DFT results

- MgZn₅SSe₅ [No. 8], neutral Se vacancy (site 2 of 5), 36-atom cell: hybrid DFT (HSE06) (remark: doubtful: the k-mesh, or the interpolation on it, may be too coarse) calculated widest gap near the Fermi level 2.611 eV, calculated gap between filled and empty levels 2.611 eV
- Ti₂W₂AlC₃ [No. 186], Ta substituting for Ti (6-fold site), 6.25% Ta: DFT (PBEsol) density of states within about 0.4 eV of the Fermi level 0.295 states/eV per atom
- Nb4CrN5 [I4/m], (001) surface, 8.6 Å film: DFT (r2SCAN) surface energy 1.43 J/m²
- Pd₂AgSb(110) [No. 225], 4.6 Å film: mBEEF density of states within about 0.2 eV of the Fermi level 0.458 states/eV per atom